DFT-r2SCAN gives rhombohedral CoPd2PtTe6 (R-3, No. 148) a ΔEf of -0.26 eV/atom.
optB86b-vdW gives cubic Co7Si (Fm-3m, No. 225) (remark: doubtful: it includes the strain energy of another functional's geometry) a ΔEf of -0.11 eV/atom.
r²SCAN+rVV10+SOC predicts that rhombohedral ZrTeBrI (R3m, No. 160) has a ΔEf of -0.84 eV/atom.
WC predicts that Ag2CdSnSSe3 (Aem2) (remark: doubtful: it includes the strain energy of another functional's geometry) has a ΔEf of -0.24 eV/atom.
DFT (LDA) gives RbHg2GaTe4 (I222) a ΔEf of -0.37 eV/atom.
RPA@r²SCAN gives CrRu2MoN4 (P-3m1) a ΔEf of 0.30 eV/atom.
mBEEF predicts that PbZn2SSe2 (P3m1) (remark: doubtful: it includes the strain energy of another functional's geometry) has a ΔEf of -0.39 eV/atom.
DFT-r2SCAN predicts that La2AuCu (Pmc21) has a ΔEf of -0.53 eV/atom.
DFT-r2SCAN predicts that orthorhombic La3ScAl5Ga6 (F222, No. 22) (remark: doubtful: it includes the strain energy of another functional's geometry) has a ΔEf of -0.59 eV/atom.
RPA@r²SCAN gives tetragonal Mg3ZnN2O (P4/mmm, No. 123) a ΔEf of -1.26 eV/atom.
DFT-HSE06 gives tetragonal SrMg2Ag2 (I4/mmm, No. 139) a ΔEf of -0.21 eV/atom.
DFT-PBEsol predicts that rhombohedral Y2CoCuO6 (R-3, No. 148) has a ΔEf of -2.23 eV/atom.
DFT (LDA) gives monoclinic vanadyl phosphate (C2/c, No. 15) (remark: doubtful: it includes the strain energy of another functional's geometry) a ΔEf of -2.55 eV/atom. In experiments on VPO5 (phase not stated), the formation enthalpy is -1658.5 kJ/mol, or -2.4556 eV/atom (298 K).
SCAN+rVV10 predicts that orthorhombic Ta2Nb2Ru5 (Immm, No. 71) (remark: doubtful: it includes the strain energy of another functional's geometry) has a ΔEf of -0.26 eV/atom.
DFT-r2SCAN gives trigonal MgLaNi2Ga2 (P-3m1, No. 164) a ΔEf of -0.51 eV/atom.
MACE-MPA-0 (machine-learned potential) predicts that triclinic K2Ag2TiS4 (P1, No. 1) has a ΔEf of -0.90 eV/atom.
DFT-PBEsol predicts that orthorhombic Sn2GePb5 (Amm2, No. 38) has a ΔEf of 0.26 eV/atom.
DFT-PBEsol predicts that orthorhombic Co6Ga5Al (Cmmm, No. 65) has a ΔEf of -0.38 eV/atom.
DFT-r2SCAN predicts that orthorhombic V2Fe3Pt3 (Pmmm, No. 47) (remark: doubtful) has a ΔEf of -0.43 eV/atom.
DFT-r2SCAN gives tetragonal Cu2MnCl4 (I-4, No. 82) a ΔEf of -0.98 eV/atom.
PET-OMat-S (machine-learned potential) predicts that monoclinic MgCu3S2TeSe (Pm, No. 6) has a ΔEf of -0.34 eV/atom.
vdW-DF gives CaCoIn2 (Cmcm) (remark: doubtful: it includes the strain energy of another functional's geometry) a ΔEf of -0.09 eV/atom.
DFT-r2SCAN gives Mo2TiCrN4 (Imma) (remark: doubtful) a ΔEf of -0.82 eV/atom.
PET-OMAD-S (machine-learned potential) gives Al2W3 (R-3m) a ΔEf of 0.07 eV/atom.
rev-vdW-DF2 gives monoclinic H2CdF4 (C2/m, No. 12) a ΔEf of -1.85 eV/atom.
RPA@r²SCAN gives cubic VSi (P2_13, No. 198) a ΔEf of -0.42 eV/atom.
DFT-PBEsol gives BeHgZn2Se4 (R3m) a ΔEf of -0.52 eV/atom.
SCAN+rVV10 predicts that hexagonal YSH (P-6m2, No. 187) has a ΔEf of -1.85 eV/atom.
MACE-MPA-0 (machine-learned potential) gives orthorhombic Ag2TeS (Cmc2_1, No. 36) a ΔEf of -0.03 eV/atom.
rMS-RPBEl gives rhombohedral Pt3Ag5 (R-3m, No. 166) a ΔEf of 0.00 eV/atom.
DFT-HSE06 gives tetragonal LaIr2In2 (I4/mmm, No. 139) a ΔEf of -0.40 eV/atom.
DFT-HSE06 predicts that trigonal Ca3Nb2TiO9 (P-3m1, No. 164) has a ΔEf of -2.93 eV/atom.